Computed values

substitutional N at the O site in a-InGaZnO with In:Ga:Zn = 3:1:1, original O-site coordination: 1 Zn + 2 In at 1.92, 2.06 and 2.08 Å, respectively
functional: HISS
remark: a learned potential made the glass; not checked against measurements, and a related check on crystals missed; a single hole may be bound too weakly; one site in one model; includes a lasting rearrangement of the glass
(+/0) charge transition level below the CBM: 0.97 eV
(+/0) charge transition level above the VBM: 2.06 eV

monoclinic Ga2O3, Fe atom occupying a Ga lattice site (Fe_Ga), octahedrally coordinated Ga site, +1 charge state, spin with 2 unpaired electrons, without carrier scattering, 1e20 cm⁻³ defects
functional: r²SCAN + T-matrix and Boltzmann transport
remark: this method missed its lab check on dopants that give free carriers; the defect's scattering is probably a little low; leaves out scattering by the defect's spin or reorientation; the change in the bonds probably reaches beyond the atoms calculated; the longest shear waves are probably too slow
average rate of phonon scattering by defects at 1 THz: 0.080 ns⁻¹

Ga-Zn-O in the amorphous phase (Ga:Zn at. ratio 5:1), H atom (neighbours Ga at 1.60 Å (which has 4 O), Zn at 2.05 Å (5 O); nearest O at 2.47 and 2.59 Å) at interstitial H (charge -1; as H on metal; nearest metals Ga at 1.6 Å, Zn at 2.0 Å, Ga at 3.1 Å, Zn at 3.1 Å and Zn at 3.2 Å)
functional: r2SCAN meta-GGA
remark: such values missed their lab check, which had only other elements; a learned potential made the glass; usually not the lowest form at this charge; includes a lasting rearrangement of the glass
quadrupolar coupling C_Q(²H): 0.071 MHz
η (EFG): 0.14

polar o-ZrO2 co-doped on the cation sublattice with Zn (3.12%) and Mo (3.12%), zero stress, single Zr30ZnMoO64 SQS cell, homogeneous polarization switching with polar and spacer layers interchanged
functional: r2SCAN meta-GGA
remark: not checked against measurements
energy offset of the reversed-polarization state from the starting state, without dopant migration: -1.5 meV per formula unit
spontaneous polarisation along c, taken as half the switched charge: 48.7 μC/cm2

CdTe, Cu interstitial migration, path: the lowest for long-range travel, charge +1
functional: DFT (PBEsol)
remark: a rival form or path lies close; not checked against measurements
activation volume for migration (positive when the barrier increases with pressure): -4.0 Å3
dE_m/dε for in-plane biaxial strain, (001) plane (ε > 0 in tension, min. over orientations): 0 meV/%
strain derivative of the migration barrier for biaxial strain in the (001) plane (tensile positive), maximum over orientations: 10 meV/%
smallest signed change in migration barrier per unit tensile strain over all orientations, uniaxial stress along [110]: -11 meV/%
(∂Em/∂ε)_max over orientations, uniaxial stress along [110], tension positive: 13 meV/%

originally adsorbate-free Ge(100) with buckled dimer rows in p(2×2) order, with 6.3 N nm⁻² added by adsorption, cell area 1.28 nm²
functional: r²SCAN+rVV10
remark: a rebuilt layer, which a real surface needn't reach; from a provisional projection
mean ICOHP in the starting surface of the germanium–germanium back bonds that remain intact, surface Ge subsequently bonded to 1 added N: -4.97 eV
bond-averaged ICOHP for intact back bonds from surface Ge with 1 added N to neighboring Ge, after modification: -4.99 eV

monoclinic ZrO2 (P21/c, monoclinic), Mg atom occupying a Zr lattice site (Mg_Zr), total magnetic moment 1 μB for q = +1 and 0 μB for q = 0
functional: HSE06 hybrid DFT
remark: the same atoms are lower as another defect; the host also self-traps holes; from an extrapolated curve; such barriers missed their lab check, and real ones can be far lower
height of the crossing point above the initial-state minimum in the configuration coordinate diagram, hole capture at q = 0: 0.03 eV
non-radiative hole-capture barrier by Marcus theory, starting from charge state 0: 0.06 eV

In-Zn-O in the amorphous phase (In:Zn at. ratio 1:1), Zn atom (bonded to 4 O at 1.92 to 2.04 Å), melt-quench model no. 7, without defects
functional: LAK on r²SCAN geometries
remark: such values missed their lab check; a learned potential made the glass
⁶⁷Zn quadrupolar coupling constant C_Q: 18.7 MHz

hydroxylated α-quartz SiO2(10-10) with 7.6 vicinal silanols nm⁻², etch step (*O)3SiF + HF(g) + NH3(g) → (*O)2SiF2 + *OH + NH3(g) (HF breaking the Si-O back bond, with NH3 as the proton's relay), in-plane cell area of 1.31 nm²
functional: HSE06-D3(BJ)//r²SCAN+rVV10
remark: r2SCAN+rVV10 missed its lab check on barriers; a higher saddle may lie on the way; the reference surface relaxed to a lower form
barrier height relative to the separated reactants: -0.03 eV
reverse activation energy relative to the adsorbed products: 0.09 eV

LiAl (Fd-3m, cubic), defect pair of a Li vacancy defect and a C interstitial (Vac_Li–C_i), in a hole beside the vacant site
functional: r²SCAN + defect scattering theory
remark: not checked against measurements; may depend on the cell's size
specific residual resistivity (dilute limit): 190 μΩ cm per at.%

CH3OH(ads) → CH3O(ads) + H(ads) on Ru(10-15) at a CO precoverage of 8.9 nm⁻², A = 1.35 nm²
functional: rev-vdW-DF2
remark: not checked against measurements; the layer rearranges into a higher form than its reference, and a lower one may exist; the search may have missed a lower arrangement of the layer
ΔE_rxn (species adsorbed separately): -0.36 eV

HfSi2 (Cmcm, orthorhombic), (100) cleavage, C49, lattice axes ordered c < a < b, cleavage plane through a shared atomic layer, 1 Hf and 1 Si per cell exposed on one side versus 1 Hf and 3 Si on the other
functional: r2SCAN meta-GGA
remark: r2SCAN probably overstates the clean faces' magnetism; this cut was chosen for its relaxed work, and a flat one may break fewer bonds
decohesion energy without relaxation at a separation of 1.4 Å beyond the equilibrium interplanar spacing: 2.930 J/m2
decohesion energy without relaxation at a separation of 1.9 Å beyond the equilibrium interplanar spacing: 3.558 J/m2
decohesion energy without relaxation at a separation of 2.6 Å beyond the equilibrium interplanar spacing: 3.968 J/m2
decohesion energy without relaxation at a separation of 3.6 Å beyond the equilibrium interplanar spacing: 4.222 J/m2
unrelaxed cleavage energy at full separation: 4.422 J/m2

surface reaction CH3N(CH2)CH2_ads → CH3N(CH)CH2_ads + H_ads on single-crystal Pt(111)
functional: harmonic transition-state theory on optB88-vdW//rev-vdW-DF2
remark: the same calculation in rev-vdW-DF2 missed its lab check on barriers
log10(kf/s⁻¹) at 200 °C: 6.7
log10(kf/s⁻¹) at 300 °C: 8.1
log10(kf/s⁻¹) at 400 °C: 9.0
log10 of the reverse rate coefficient in s⁻¹ per surface site at 300 °C, for unit coverages of the reacting species: 5.4

Rh (Fm-3m, cubic), [001] step on the (110) surface, no reconstruction, monolayer-high, from the (320) vicinal surface with 6.7 Å wide terraces
functional: r²SCAN+rVV10 on rescaled PBEsol geometries
remark: run without spin, though a magnetic state lies lower; rough, as it depends on the slab's thickness; such dipoles came out smaller than the few measured ones
step-induced dipole moment μ per edge repeat (μ > 0 lowers the work function): 0.010 D

saddle point for B migration into the Al/Co-terminated (110) surface of CoAl, 1.5 B atoms per nm², between the lowest-energy surface and subsurface (depth ≤ 2.15 Å) sites
functional: rev-vdW-DF2
B vib. freq. (fixed host, lower of 2 modes ⊥ to path): 636 cm^-1
vibrational wavenumber of B in the frozen host (upper of two modes normal to the path): 776 cm^-1

(110) surface of diamond covered with hydrogen except at the reaction site, reaction Br* + H* → HBr(g) (recombinative desorption) at two bonded surface atoms (C-Br and C-H), surface supercell of 1.07 nm²
functional: ωB97M-V//r²SCAN+rVV10
remark: not checked against measurements; the surface rearranged as it relaxed
net reaction energy to the desorbed, separated products: 2.71 eV

the reaction RhCl3* → RhCl2* + Cl* on Al/Rh-terminated RhAl(110) precovered with 15.8 Rh per nm², 1.01 nm² cell
functional: harmonic transition-state theory on optB88-vdW//rev-vdW-DF2
remark: the same calculation in rev-vdW-DF2 missed its lab check on clean surfaces' barriers; the surface itself rearranges; may be too fast, as any rise to the separated fragments isn't counted
base-10 logarithm of the reactive sticking coefficient at 300 °C: 0.0

GaSb (F-43m, cubic), Ga primary knock-on atom (PKA), E_PKA = 6.31 eV, single run, coordination 4 Sb, 144-atom box, 0 K, recoil angle ≈3° to [-1-1-1] and 68° to a PKA-to-neighbor bond vector, impact parameter b = 2.3 Å for Sb 4.5 Å ahead
functional: r²SCAN molecular dynamics
distance of the primary knock-on atom (PKA) from its initial position at 58.81 fs: 2.11 Å
distance of the primary knock-on atom (PKA) from its initial position at 88.66 fs: 2.88 Å
distance of the primary knock-on atom (PKA) from its initial position at 132.8 fs: 3.61 Å
distance of the primary knock-on atom (PKA) from its initial position at 192.8 fs: 4.03 Å
distance of the primary knock-on atom (PKA) from its initial position at 290.3 fs: 4.29 Å
distance of the primary knock-on atom (PKA) from its initial position at 440.3 fs: 5.06 Å

2D ZrOI2 (monolayer, NbOI2 prototype), relaxed from a polar initial structure
functional: DFT-LDA
remark: the same calculation in r2SCAN+rVV10 missed its lab check; it has no polar well
polar displacement of the metal sublattice along the M–O chain axis: 0.000 Å

Ga-Zn-O in the amorphous phase (Ga:Zn at. ratio 1:2), O atom (bonded to 3 Zn; 3.15 Å from the defect) at interstitial H (charge -1; as H on metal; nearest metals Zn at 1.7 Å, Zn at 1.7 Å, Zn at 2.6 Å, Ga at 2.7 Å and Zn at 2.7 Å)
functional: HSE06 on r²SCAN geometries
remark: such values missed their lab check; a learned potential made the glass; usually not the lowest form at this charge
electric quadrupole coupling constant C_Q of the O-17 nucleus: 5.05 MHz

ScAl (Pm-3m, cubic), neutral Sc vacancy defect (Vac_Sc), Δμi ≤ 0 and vacancy E_f ≥ 0 as the only bounds on the rich limits, no limits from other compounds
functional: PBEsol on r²SCAN geometries
remark: not checked against measurements
formation energy under Sc-rich conditions: 1.28 eV
formation energy under Al-rich conditions: 0.35 eV

single B atom inserted into amorphous Ti35Al15N50, in one cell, at the highest saddle of the easiest endless path, with nearby atoms N 1.43, N 1.44, Ti 2.23, Ti 2.33, Ti 2.53 Å away
functional: r2SCAN meta-GGA
remark: a learned potential made the glass
Bader charge QB of boron: 1.45 e
approximate partial volume of B: 0.0 Å3
change in supercell magnetic moment upon B insertion: 0.83 Bohr magnetons
displacement of the most displaced host atom (Ti): 0.57 Å

GaP, Pt atom occupying a Ga lattice site (Pt_Ga), total magnetic moment 1 μB for q = -2 and 0 μB for q = -3
functional: DD-r²SCAN
remark: such values missed their lab check
reorganisation energy λ for q = -2, starting at the q = -3 equilibrium geometry: 0.19 eV
dimensionless Huang–Rhys coupling constant S for the defect relaxing in charge state -2 from its charge -3 geometry: 11
effective vibrational quantum ħΩ at charge -2 along the generalized coordinate Q between charge states -2 and -3: 16 meV
reorganisation energy λ for q = -3, starting at the q = -2 equilibrium geometry: 0.17 eV
dimensionless Huang–Rhys coupling constant S for the defect relaxing in charge state -3 from its charge -2 geometry: 10
effective vibrational quantum ħΩ at charge -3 along the generalized coordinate Q between charge states -2 and -3: 15 meV

bare Si0.5Ge0.5(100), with buckled dimers (p(2×2)), Cl atom (bonded to Si of the surface) of reacted SiH2Cl2 (split into ClH2Si (on Ge) and Cl (on Si)), coverage 0.82 per nm²
functional: r²SCAN+rVV10
remark: one random arrangement of the alloy; other products may be lower
adsorbate–substrate bond distance d(Cl–Si): 2.09 Å
perpendicular height above the outermost heavy atom of the adsorbate-free substrate: 1.5 Å

rutile-phase GeO2 (space group P42/mnm) with 4.17% of the Ge atoms replaced by Ta (1.5×10²¹ cm⁻³), neutral dopants in a periodic supercell, undoped r2SCAN lattice parameters, without SOC
functional: TASK on r²SCAN geometries
remark: not checked against measurements
shift of the valence band maximum on doping, referenced to the host atomic cores: -0.023 eV
band-unfolding weight of the VBM state: 99 %
atom-projected weight of Ta at the valence band edge EV: 0.1 %
VB edge exchange splitting (minority spin minus majority spin): -0.004 eV
ΔEC on doping (host-core aligned): 0.193 eV
unfolded spectral weight of the conduction band minimum: 87 %

h-BN (P63/mmc), Si on B's site next to a vacancy of B, at the measured lattice, charge -3, spin 1/2, about C1 symmetry, nucleus: B with 4 N at 1.54 to 1.57 Å, 2.94 Å from the atom with the most spin
functional: HSE06 hybrid DFT
remark: in a test radical the isotropic part was over 25% off the all-electron value
principal ¹¹B hyperfine coupling constant of smallest magnitude: 21.2 MHz
intermediate-magnitude principal value of A(¹¹B): 21.3 MHz
principal ¹¹B hyperfine coupling constant with the largest absolute value: 30.4 MHz
part of the ¹¹B hyperfine constant a_iso due to core-electron spin polarization: -2.39 MHz

interstitial carbon near the interface of nitridated SiO2 on 4H-polytype SiC(11-20), 0.9 Å into the amorphous SiO2 from interface 2, bonded to 1 N at charge +2, bonded to 1 H + 1 O + 2 Si at charge -2, Fermi level at the VBM of 4H-SiC, against graphite
functional: r2SCAN meta-GGA
remark: one site in one model; includes a wider rearrangement of the stack; the defect moves or rebonds away from this site; not checked against measurements
defect formation energy in charge state -2: 10.02 eV

Ir/Pd(111) (single adatom, B step, triangular microfacet)
functional: DFT (PBEsol)
remark: the same calculation in r2SCAN+rVV10 missed its lab check on metal adatoms; the program warned about an electronic state; one such structure, met by chance
adsorption energy from the free atom, once it has entered or rearranged the surface: -7.195 eV

isolated Ti atom on a WSe2 monolayer under 3% in-plane biaxial tensile strain
functional: HSE06+D3(BJ)//r²SCAN+rVV10
remark: the same calculation in r2SCAN+rVV10 missed its lab check on metal adatoms
ΔE_ads from the free atom (negative = exothermic): -1.748 eV

bilayer of GaSe-type Ga2SSe (S-Ga-Ga-Se from the bottom) on GaS in AbbA CbbC stacking, stacking listed bottom to top, anions in uppercase, layers strained to a common in-plane lattice constant
functional: optB86b-vdW
remark: not checked against measurements
Δφ (electrostatic potential in vacuum, above minus below): 249.2 mV
interlayer shear mode of rigid layers: 16.3 cm^-1
layer-breathing mode (LBM) frequency for rigid layers: 27.7 cm^-1

hafnon (HfSiO4), vanadium interstitial migration, path: the lowest for long-range travel along one line, charge +2
functional: r2SCAN meta-GGA
remark: not checked against measurements
migration energy: 1.05 eV
activation volume for migration (positive when the barrier increases with pressure): 2.3 Å3

In-Ga-O in the amorphous phase (In:Ga at. ratio 1:1), O atom (bonded to 1 In and 2 Ga; 2.89 Å from the defect) at an O vacancy with one H 2.5 Å away (charge -1; as H on metal; the missing O was bonded to 3 In; the metals nearest to the vacant site are In at 1.6 Å, In at 1.9 Å, In at 2.2 Å, Ga at 3.2 Å and In at 3.5 Å)
functional: r2SCAN meta-GGA
remark: such values missed their lab check; a learned potential made the glass; metals trap two of the electrons, and in HSE06 such forms are almost never as stable as charge +1
electric quadrupole coupling constant C_Q of the O-17 nucleus: 5.93 MHz
η (EFG): 0.49